Simulation summary

Formula  Case  Method  Remark  E_ads of the molecule (negative = bound) [eV]
amorphous SiO2 with 4.1 OH per 100 Å² of surface  pinacolborane adsorbed, supercell area of 1.45 nm²  rev-vdW-DF2//r²SCAN+rVV10  not checked against measurements; one patch of a glass that a learned potential made; the slab has a lower form  -0.98